Within TASK, SnCa<sub>2</sub>GeO<sub>6</sub> [I4/m] is found to have a mean electron mass of 0.36 m_e.

Cu<sub>3</sub>AsSe<sub>4</sub> [I-42m] (ε<sub>biax</sub> = +1.5% in the (110) plane) was studied in r²SCAN, where its density of states within about 0.2 eV of the Fermi level equals 0.290 states/eV per atom, its energy relative to the unstrained cell equals 3.209 meV/atom and its mean in-plane stress, positive in tension equals 1.633 GPa.

La2Sc4As2S [Cm] was studied in r²SCAN, where its energy of formation equals -1.16 eV/atom.

Within r²SCAN, ordered Sr<sub>0.5</sub>Ca<sub>0.5</sub>Se<sub>2</sub> [P4/nbm] is found to have an onset of strong absorption (10 per μm) of 2.405 eV, a reflectance at 589 nm of 26.32 %, a refractive index at 589 nm of 3.103, a refractive index at 193 nm of 2.320 and an extinction coefficient at 193 nm of 1.486.

Within r²SCAN+D3(BJ), C<sub>12</sub>H<sub>12</sub>N<sub>2</sub>Te<sub>2</sub> [P-1] (-1.2% uniaxial strain parallel to [001]) is found to have a mean electron mass of 1.35 m_e.

Hf4Ta4TeSe3 [I4mm] was studied in BEEF-vdW, where its density of states within about 0.4 eV of the Fermi level equals 0.619 states/eV per atom.

SnHf<sub>2</sub>S<sub>5</sub>Te [P3m1] (ε<sub>biax</sub> = +1.5% in the (0001) plane) was studied in r²SCAN+D3(BJ), where its strain normal to the (0001) plane equals -0.794 %.

SnPb<sub>4</sub>Se<sub>2</sub>Te<sub>3</sub> [R-3m] (ε<sub>biax</sub> = +0.75% in the (0001) plane) was studied in GW (G₀W₀@r²SCAN), where its computed band gap equals 0.58 eV.

Within LDA, Al<sub>2</sub>AgSe<sub>4</sub> [P-42m] is found to have a density of states within about 0.2 eV of the Fermi level of 0.473 states/eV per atom, a shear modulus (Hill average) of 15.03 GPa, a Young's modulus (Hill average) of 40.49 GPa, an elastic constant C11 of 61.95 GPa, an elastic constant C12 of 47.75 GPa and an elastic constant C13 of 29.81 GPa.

Within r²SCAN+D3(BJ), CS14 [R-3m] is found to have a hole mass (harmonic mean over directions) of 2.543 m_e.

Ba<sub>2</sub>HgSbBi [Cmc2<sub>1</sub>] (ε<sub>biax</sub> = -1.5% in the (001) plane) was studied in r²SCAN, where its volume equals 38.8 Å³/atom.

Within HLE17, PtCo<sub>8</sub> [I4/mmm] (+1% uniaxial strain parallel to [110]) is found to have a net moment of 1.59 μB/atom.

Within PBEsol, antifluorite Mg<sub>2</sub>C (+2% uniaxial strain parallel to [111]) is found to have an energy relative to the unstrained cell of 2.198 meV/atom and a uniaxial stress, positive in tension of 2.592 GPa.

CdSr<sub>2</sub>H<sub>6</sub> [I4/mmm] was studied in MS2, where its volume equals 12.9 Å³/atom.

Bi<sub>2</sub>In [P6/mmm] (+0.8% uniaxial strain parallel to [1-100]) was studied in PBEsol (remark: doubtful), where its mean Fermi velocity equals 10.36 10⁵ m/s.

Within r²SCAN, WAlTa<sub>2</sub>N<sub>2</sub> [P2<sub>1</sub>/m] is found to have an energy of formation of -0.75 eV/atom.

MgPd2Ag [Fm-3m] was studied in LDA (remark: doubtful: it includes the strain energy of another functional's geometry), where its energy relative to the P4/mmm structure equals 13.58 meV/atom.

Within r²SCAN, MnCuCo4Sn2 [P4/mmm] (+1.5% biaxial strain in the (001) plane, other dimensions held) (remark: doubtful: it relaxed to a cell whose proportions differ from the given one's by over 8%) is found to have a net moment of 1.01 μB/atom.

C3H6N6O5 [P21/c] (at 1.5 GPa) was studied in PBEsol+D3(BJ) (remark: doubtful), where its hole mass (harmonic mean over directions) equals 7.109 m_e.

Within PET-MAD-S 1.6 (machine-learned potential), CaSn2 [R-3m] is found to have a volume of 31.7 Å³/atom.

Ni<sub>4</sub>PdPt<sub>3</sub> [P4mm] was studied in EAM (force field) (remark: without LO-TO splitting), where its top optical phonon equals 268 cm-1.

Within PBEsol, CoFeY<sub>2</sub>Ge<sub>4</sub> [C2] (ε<sub>biax</sub> = +1.5% in the (001) plane) is found to have a computed band gap of 0.00 eV.

Within vdW-DF3-opt1, In<sub>2</sub>Ga<sub>2</sub>Se<sub>3</sub>Te<sub>3</sub> [P2/m] (remark: doubtful: it relaxed to a cell whose proportions differ from the given one's by over 8%) is found to have a computed band gap of 0.00 eV.

Within r²SCAN+D3(BJ), VHf<sub>2</sub>Te<sub>6</sub> [C2/m] is found to have an energy of formation of -0.77 eV/atom.

Cr2NiCu [P4/mmm] was studied in EV93, where its density of states within about 0.4 eV of the Fermi level equals 0.983 states/eV per atom and its largest spin moment on one atom equals 1.834 μB.

TaFePb<sub>2</sub>O<sub>6</sub> [P4/mmm] (ε<sub>biax</sub> = -3.6% in the (110) plane) was studied in PBEsol (remark: not the ground state; doubtful: two programs disagree under PBEsol), where its extinction coefficient at 589 nm equals 0.630.

Within MS0, Sc<sub>4</sub>PAsBi<sub>2</sub> [Imma] (ordering with C2/m symmetry, 62% of pairs unlike) is found to have a computed band gap of 0.00 eV.

Within TM, Rh<sub>2</sub>Cu<sub>2</sub>WTa [Imm2] is found to have a density of states within about 0.2 eV of the Fermi level of 0.950 states/eV per atom.

Within r²SCAN, Mg3YTe4 [Cmmm] is found to have a longest distance from Te to its first shell of neighbours of 3.090 Å.

AgRh<sub>5</sub>P [P4/mmm] was studied in r²SCAN, where its density of states within about 0.2 eV of the Fermi level equals 0.928 states/eV per atom.

GaY [Cmcm] was studied in HSE06, where its transverse speed of sound in a polycrystal equals 3.049 km/s and its elastic Debye temperature equals 347.2 K.

bcc Ar [Im-3m] was studied in rVV10, where its mean electron mass equals 0.54 m_e. Experimentally, Ar (solid, Fm-3m) has an electron mass of 0.45 m_e (from Wannier series of CH3I impurity, impurity exciton spectra).